Computed values

Calculations on the (010) facet of monoclinic NaHgSe in C2/m, monoclinic (13.4 Å film) with DFT (PBEsol) yield a surface energy γ of 0.23 J m⁻².